According to r²SCAN molecular dynamics, the recoil ejection of SiBr from the surface of (111) face of silicon with Br at a coverage of 7.8 nm⁻² substituting for H in an original termination of one H per outermost atom (COM kick to SiBr along the outward normal, E_recoil = 16.16 eV, 3 Si-Si bonds to slab, group's Si at depth 2.23 Å from topmost atom, A_cell = 1.15 nm², T = 0 K, one run) has a surface-normal KE of SiBr at 9.69 fs of 15.30 eV, a surface-normal KE of SiBr at 19.92 fs of 13.28 eV, a surface-normal KE of SiBr at 30.5 fs of 11.18 eV, a surface-normal KE of SiBr at 41.6 fs of 9.83 eV, a surface-normal KE of SiBr at 55.24 fs of 8.79 eV and a surface-normal KE of SiBr at 67.69 fs of 7.98 eV.